Calculated properties

Within r2SCAN+rVV10, the reaction hexyne → C6H9* + H* (by C-H scission, with the H going to the surface's N; hexyne = 3-hexyne) on clean TiN(100) (simulation cell cross-section 1.16 nm²) is found to have a length of the new H-N bond in the product of 1.03 Å.